DFT results

Calculations on the reaction [C5H7O2]* + HfCp2Cl2 → Cl* + [C5H7O2]Hf(C5H5)2Cl* (HfCp2Cl2 = dichlorobis(cyclopentadienyl)hafnium) at a full inhibitor layer of acetylacetone (enol) (bound by Hacac → C5H7O2* + ½ H2; 2.5 per nm²), less one molecule per cell, on bare Ru(0001) (1.57 nm² cell, gas at 10 Pa) with transition-state theory on r2SCAN+rVV10 (remark: not checked against measurements; with estimated vibrations) yield a log10 of the prefactor of the reaction from the adsorbed state in s⁻¹ (250 °C) of 13.1 and a log10 of the rate constant of the reaction from the adsorbed state in s⁻¹ (250 °C) of 6.7. With ωB97M-V//r2SCAN+rVV10 with a CCSD(T) cluster correction, we obtain for the reaction AsH3 → AsH2* + H* (opening one of the surface's Si-Si bonds) on (110)-oriented silicon terminated with one hydrogen per topmost surface atom (A = 1.25 nm² per cell) (remark: not checked against measurements) a reaction energy (from the separated reactants to the adsorbed products) of 0.10 eV. With RPA@PBEsol//r2SCAN+rVV10, we obtain for acetic acid adsorbed on bare Mo(110) (coverage 0.89 per nm², intact) (remark: not checked against measurements) an adsorption energy (negative if bound) of -1.46 eV. Calculations on Fe on Sn's site in rutile SnO2 (space group P42/mnm) (charge +1, spin 3/2, about D2h symmetry, nucleus: Sn with 6 O at 2.06 to 2.09 Å, 5.86 Å from the atom with the most spin, mean of 4 alike) with hybrid DFT (HSE06) (remark: the ground state is unsure; the isotropic part lacks core polarization) yield an isotropic ¹¹⁹Sn hyperfine coupling a of -2.35 MHz and an axial ¹¹⁹Sn hyperfine coupling b (A∥ = a + 2b) of -0.35 MHz. With vdW-DF2, we obtain for iPrOH adsorbed on bare Ta(110) (adsorbed without dissociation, 0.81/nm²) (remark: the same calculation in r2SCAN+rVV10 missed its lab check; at best metastable, as a reacted form is lower in r2SCAN+rVV10) an adsorption energy (negative if bound) of -0.83 eV. Calculations on gaseous ZrEt4 (name: tetraethylzirconium) with ωB97X-D3(BJ) yield a Zr-C distance (center to ligand) of 2.223 Å, a smallest C-Zr-C angle of 107 degrees and a largest C-Zr-C angle of 112 degrees. With PBEsol ΔSCF on r2SCAN+rVV10 geometries, we obtain for an N atom (bonded to 2 C, and to Al of the surface) of intact adsorbed imidazole on amorphous Al2O3 bearing 7.2 OH groups per square nanometer (surface coverage 0.90 nm⁻²) (remark: not checked against measurements; one small patch, and a learned potential made the glass; the surface is metastable, as it has a lower form) a core-level N 1s binding-energy shift (relative to N bonded to 2 C in gaseous imidazole) of 1.07 eV. Calculations on a native Si interstitial (Si_i) in 4H-carborundum (4H polytype, charge +2, C3v symmetry, atom: the defect's Si, with 3 C and 6 Si as neighbours) with DFT (r2SCAN) yield an on-site force constant (stiffest axis, with all other atoms held) of 29.4 eV/Å², an on-site force constant (middle axis, with all other atoms held) of 29.3 eV/Å² and an on-site force constant (softest axis, with all other atoms held) of 23.5 eV/Å². Calculations on surface-bound MoOCl3 on (10-11)-oriented hexagonal MoSi2 with silicon termination with rev-vdW-DF2 (remark: this method missed its lab check on binding energies; some starts fell apart, so it may be short-lived) yield a harmonic free energy of adsorption at 10 Pa (200 °C) of -1.60 eV, a harmonic free energy of adsorption at 10 Pa (300 °C) of -1.29 eV and a harmonic free energy of adsorption at 10 Pa (400 °C) of -0.99 eV. Calculations on an ordered monolayer of the alkyne C6H10 (R-C≡CH → RCC* + ½ H2, R = butyl) on (0001) face of bare cobalt (Γ = 3.81 molecules nm⁻², 1/cell) with r2SCAN+rVV10 on rev-vdW-DF2 geometries (remark: not checked against measurements; uncertain by about 0.2 μB) yield a change in the ferromagnetic slab's spin moment on coating of -0.3 μB per molecule. With LAK + Boltzmann transport with a constant mean free path, we obtain for C15 LaPt2 (space group Fd-3m) (r2SCAN structure) (remark: not checked against measurements) a transverse orbital magnetoresistance Δρ/ρ (averaged over three axes, with field times mean free path at 100 T nm) of 1.6 %, a transverse orbital magnetoresistance Δρ/ρ (averaged over three axes, with field times mean free path at 1000 T nm) of 60 %, a longitudinal orbital magnetoresistance Δρ/ρ (averaged over three axes, with field times mean free path at 100 T nm) of 0.61 % and a longitudinal orbital magnetoresistance Δρ/ρ (averaged over three axes, with field times mean free path at 1000 T nm) of 13 %. With PBEsol + Boltzmann transport with a constant mean free path, we obtain for Al9 Sr5 (space group No. 166) (DFT-r2SCAN optimised crystal structure) (remark: the same calculation in r2SCAN missed its lab check; so anisotropic that a polycrystal's value can lie far from the mean) an ordinary weak-field Hall coefficient at 295 K (negative if electron-like) (field along a) of 3.70 ×10⁻¹⁰ m³/C, an ordinary weak-field Hall coefficient at 295 K (negative if electron-like) (field along c) of 3.06 ×10⁻¹⁰ m³/C and an ordinary weak-field Hall coefficient at 295 K (negative if electron-like) (averaged over directions) of 3.48 ×10⁻¹⁰ m³/C. With rev-vdW-DF2, we obtain for N in place of one W atom in the top plane of the W(100) surface (N relaxes off the site) (remark: metastable, as the impurity lies over 1 eV lower away from the site) a height of N above the clean surface's top atoms of -1.09 Å, a displacement of N from the lattice site of 1.12 Å, a distance from N to the nearest W of 2.12 Å, a Bader charge of N of -1.42 e and a largest displacement of a host atom of 0.46 Å. With PBE0-D3(BJ)/SMD//B3LYP-D4, we obtain for H2PO4⁻-promoted hydrolytic scission of the Si–N bond of the Si3N4 model cluster Si(NHSiH3)2(OH)-NHSiH3 in water (3 additional explicit water molecules, 1 M etchant, associative mechanism) (remark: this method missed its lab check; ωB97M-V's Si-N barriers are far below those from measured etch rates) a Gibbs energy barrier at 25 °C (largest rise from the reactants or any minimum reached first) of 75.9 kJ/mol and a log10 of the Eyring rate per bond in s⁻¹ (25 °C, 1 mol/L of etchant) of -0.5. With transition-state theory on HSE06-D3(BJ)//r2SCAN+rVV10, we obtain for the reaction [I]* + Hf(NMe2)4 → NMe2* + [I]Hf(NMe2)3 (Hf(NMe2)4 = tetrakis(dimethylamido)hafnium) at a full inhibitor layer of iodoethane (bound by EtI → C2H5* + I*; 1.7 per nm²), less one molecule per cell, on amorphous HfO2 surface bearing 6.7 OH groups per nm² (at a gas pressure of 10 Pa, in a 1.19 nm² simulation cell) (remark: not checked against measurements; from a constrained structure, not a true saddle; one patch of a glass that a learned potential made; the constraint may raise the top; with estimated vibrations) a log10 of the rate constant of the reaction from the adsorbed state in s⁻¹ (250 °C) of -0.8. Calculations on the reaction H2O(g) → OH* + H* (dissociative adsorption; OH goes to the Si atom and H to the Ge atom) at the two atoms of one dimer (bare Si and bare Ge) on 2×1-reconstructed clean Si(001) (A = 2.36 nm² per surface cell) with transition-state theory on HSE06-D3(BJ)//r2SCAN+rVV10 (remark: r2SCAN+rVV10 missed its lab check on barriers) yield a log10 of the rate constant of crossing the barrier in s⁻¹ (from the adsorbed state, 800 °C) of 10.1 and a log10 of the rate constant of crossing the barrier in s⁻¹ (from the adsorbed state, 1000 °C) of 10.5.